First-principles data

Formula & Symmetry & Case & Method & Remark & Result \\
\hline
amorphous SiO$_2$ surface with 4.1 OH groups per nm² & - & band of the Si-H stretch of SiH3 bonded to O (the higher in wavenumber of 2 such; one mode per cell) at the reacting site before the step O-H* + O-SiH3* → (O)2SiH2* + H2 (earlier: SiH3(NiPr2) binds at O-H and loses NiPr2 as HNiPr2), cell area 1.5 nm² & r²SCAN+rVV10 & such values missed their lab check in r2SCAN+rVV10; one small patch, and a learned potential made the glass & harmonic wavenumber 2248 cm^-1; anharmonic wavenumber ν̃_anh (Morse approximation) 2173 cm^-1; harmonic wavenumber ν̃ of the deuterated analogue (D instead of H) 1615 cm^-1 \\
SrRuO$_3$/t-PbTiO$_3$ (P4mm)/SrRuO$_3$ (001) junction with SrO-terminated electrodes at zero bias (short circuit) & - & 13 cation planes thick, ending in TiO2, cubic perovskite SrRuO3 strained to fit the film, abrupt single-domain model, polarity named as it started, planes counted from the interface that the polarization points away from & r²SCAN+rVV10 & not checked against measurements; the film lost most of its polarization as it relaxed & out-of-plane polar cation–anion displacement δ$_z$ in cation plane 1 0.08 angstrom; out-of-plane polar cation–anion displacement δ$_z$ in cation plane 2 0.07 angstrom; out-of-plane polar cation–anion displacement δ$_z$ in cation plane 3 0.07 angstrom; out-of-plane polar cation–anion displacement δ$_z$ in cation plane 4 0.07 angstrom; out-of-plane polar cation–anion displacement δ$_z$ in cation plane 5 0.07 angstrom; out-of-plane polar cation–anion displacement δ$_z$ in cation plane 6 0.07 angstrom \\
CCHCHCHC(ads) → CCHCHCC(ads) + H(ads) on the Rh(211) surface & - & - & r²SCAN+rVV10//rev-vdW-DF2 & not checked against measurements; the slab's lower magnetic state isn't used & ΔE of reaction with adsorbates at infinite separation 0.30 eV \\
(100)-oriented LiF surface & - & ligand transfer F* + HCl → Cl* + HF, which hands Cl to a top Li atom (originally bonded to 5 F), 1.18 nm² surface cell & r²SCAN+rVV10 & - & transition-state Bader charge of the reacting F atom -0.80 e; transition-state Bader charge of the reacting H atom 0.67 e; transition-state Bader charge of the reacting Cl atom -0.79 e \\
a-InZnO (In:Zn = 1:2) & - & Zn atom (neighbours O at 1.92, 1.98 and 2.02 Å; H at 1.60 Å; nearest metal In at 2.85 Å; 1.6 Å from the defect) at interstitial H (charge -1; as H on metal; nearest metals Zn at 1.6 Å, In at 2.3 Å, In at 2.5 Å, Zn at 2.8 Å and In at 3.1 Å) & LAK on r²SCAN geometries & such values missed their lab check; a learned potential made the glass; the structure isn't a minimum in HSE06; usually not the lowest form at this charge; includes a lasting rearrangement of the glass & C_Q(⁶⁷Zn) -18.1 MHz; quadrupolar asymmetry 0.46 \\
Rh1 Si1 & Pnma & free-standing [001] NW (diameter 0.47 nm), 8 atoms per unit cell, composition Rh$_4$Si$_4$, T = 300 K, transport along the wire axis & r2SCAN & not checked against measurements; partly reconstructed from the ideal cut; gapped, so only thermal carriers conduct and the value is very unsure & Sharvin conductance 0.0144 G₀; ballistic conductance per unit cross-sectional area 0.0065 ×10¹⁵ S/m²; ballistic conductance per unit area normalised by its bulk value 0.0273; conductivity normalised by its bulk value at the same constant τ 0.0147 \\
clean (110) surface of molybdenum & - & reaction Ru(EtCp)2 → C14H17Ru* + H* (by C-H scission; Ru(EtCp)2 = bis(ethylcyclopentadienyl)ruthenium) at a full inhibitor layer of (dimethylamino)trimethylsilane (bound by SiMe3(NMe2) → SiC5H14N* + ½ H2; 2.0 per nm²), less one molecule per cell,, surface cell area 1.54 nm², p = 10 Pa & transition-state theory on r²SCAN+rVV10 & not checked against measurements; an unconfirmed saddle; assumes that the H is carried off; with estimated vibrations & log10 of the site-normalised net rate (s⁻¹) at 150 °C, parallel reactions not considered 4.2; log10 of the site-normalised net rate (s⁻¹) at 250 °C, parallel reactions not considered 4.1; log10 of the site-normalised net rate (s⁻¹) at 350 °C, parallel reactions not considered 4.1 \\
the gas-phase reaction WCl4 + SiH4 → WHCl3 + SiH3Cl & - & - & r²SCAN-D4//PBE0-D3(BJ) & not checked against measurements; oxidative addition wasn't searched & enthalpy of activation, ΔH‡, at T = 298 K for a single step, with separated reactants as the zero of enthalpy 68.9 kJ mol⁻¹ \\
isolated neutral C–Nb atom pair & - & energetically lowest electronic state obtained & scalar-relativistic r²SCAN & - & gap from the lowest to the next electron configuration found with the atoms 1.4 Å apart 0.48 eV; gap from the lowest to the next electron configuration found with the atoms 1.5 Å apart 0.46 eV \\
O-covered TiN(111) (1 ML O in the sites the next N layer would occupy), 1/3 of the O carrying H & - & reaction OH* + AcOH → OAc* + H2O (AcOH = acetic acid), 0.93 nm² supercell & RPBE//r²SCAN+rVV10 & r2SCAN+rVV10 missed its lab check on barriers; a lower path may exist; the saddle may be that of another motion & activation barrier from the adsorbed state 2.72 eV; ΔE$_{TS}$ (vs. separated reactants) 2.43 eV \\
OH-terminated amorphous Ta$_2$O$_5$ (4.7 OH nm⁻²) & - & tetrakis(dimethylamido)hafnium adsorbed, surface cell area 1.27 nm², p = 10 Pa & transition-state theory on HSE06-D3(BJ)//r²SCAN+rVV10 & not checked against measurements; one patch of a glass that a learned potential made; the slab has a lower form & log10 of the equilibrium site occupancy (fraction of sites) by the intact molecule at 250 °C, neglecting reactions -0.1 \\
bare Ru(0001) & - & reaction [C4H7O]* + Ru(chd)(CO)3 → [C4H7O]Ru(chd)(CO)2* + CO (Ru(chd)(CO)3 = tricarbonyl(1,3-cyclohexadiene)ruthenium) at a full inhibitor layer of butanal (bound by butanal → C4H7O* + ½ H2; 3.8 per nm²), less one molecule per cell,, 1.57 nm² cell, gas at 10 Pa & transition-state theory on r²SCAN+rVV10 & not checked against measurements; a spectator ligand has slipped on or left its metal; from a constrained structure, not a true saddle; the top may be a constrained point on the way into the layer; with estimated vibrations & log10 of the site-normalised net rate (s⁻¹) at 150 °C, parallel reactions not considered -2.5; log10 of the site-normalised net rate (s⁻¹) at 250 °C, parallel reactions not considered -2.5; log10 of the site-normalised net rate (s⁻¹) at 350 °C, parallel reactions not considered -2.4 \\
amorphous InGaZnO_x (In/Ga/Zn molar ratio 4/2/3) & - & Zn atom (bonded to 4 O at 1.91 to 2.05 Å), melt-quench model no. 1, without defects & LAK on r²SCAN geometries & such values missed their lab check; a learned potential made the glass & C_Q(⁶⁷Zn) -13.0 MHz \\
O-vacancy defect near the SiO$_2$/Si(001) interface, structure 2 & - & 5.0 Å into the amorphous SiO2 from interface 1, total charge 0, reaction: Si-Si + H2O → Si-OH + H-Si & r²SCAN+rVV10 & one path at one site in one model; may include a change elsewhere in the stack; not checked against measurements & energy barrier from the initial state to the transition state 1.35 eV; reverse reaction barrier 2.97 eV; ΔE$_{rxn}$ -1.62 eV \\
Si$_{0.75}$Ge$_{0.25}$(001)/SiO$_2$ interface with Si$_{0.75}$Ge$_{0.25}$ pseudomorphically strained to Si & - & Si dangling bond (backed by two Si and one Ge, a model of the Pb1 centre) near the interface, 1.0 Å into the Si0.75Ge0.25 from interface 1, total charge +1, reaction: Si-H + H in a bond of the channel → bare Si + H2 & HSE06 & one path at one site in one model; the H2 is bound to the site; the reactants have a lower arrangement; this method missed its lab check & energy barrier from the initial state to the transition state 0.68 eV; ΔE$_{rxn}$ 0.18 eV \\
Al/F co-substituted rutile TiO$_2$ (1 Ti-site Al and 1 O-site F per 8 f.u.) & - & fully strained single-domain (101) epilayer on RuO$_2$, lowest-energy configuration sampled, SG P1, axes as in ideal rutile, at 0 K and constant strain & PBEsol & the same calculation in r2SCAN+rVV10 missed its lab check; for one orientation of the dopants; undoped rutile TiO2 comes out much too soft & out-of-plane ε$_r$ between E = −1 and +1 MV/cm 113; field-induced polarization perpendicular to the film at 1 MV/cm, for the stiffer field polarity 9.77 μC cm⁻²; energy-storage density W at 1 MV/cm normal to the film in the stiffer sense 4.72 J/cm³ \\